At the HSE06 level, Co3PtN (Pm-3m) (remark: without LO-TO splitting) shows a top optical phonon of 619 cm-1.
According to HSE06, TaSi (Pnma) (uniaxial strain ∥ [001]: -1%) (remark: without LO-TO splitting) has a top optical phonon of 448 cm-1.
At the r2SCAN level, VMn2Si (Fm-3m) (at 7.5 GPa) (remark: without LO-TO splitting) shows a top optical phonon of 397 cm-1.
According to PET-MAD-S 1.6 (machine-learned potential), In2SnBi2 (C2/m) ((100) in-plane biaxial strain of -1%) (remark: doubtful: it relaxed to a cell whose proportions differ from the given one's by over 8%; without LO-TO splitting) has a top optical phonon of 140 cm-1.
At the HSE06 level, D022 tantalum trialuminide (I4/mmm) (biaxially strained by -1.5% in the (100) plane, cell otherwise fixed) (remark: without LO-TO splitting) shows a top optical phonon of 379 cm-1.
According to MACE-MPA-0 (machine-learned potential), GeSiC (P3m1) (uniaxial strain ∥ [0001]: -2%) (remark: without LO-TO splitting) has a top optical phonon of 661 cm-1.
At the PBEsol level, Cr3Cu2 (I4/mmm) (at 4 GPa) (remark: doubtful; without LO-TO splitting) shows a top optical phonon of 307 cm-1.
According to rVV10, CrRh3 (Pm-3m) (remark: without LO-TO splitting) has a top optical phonon of 224 cm-1.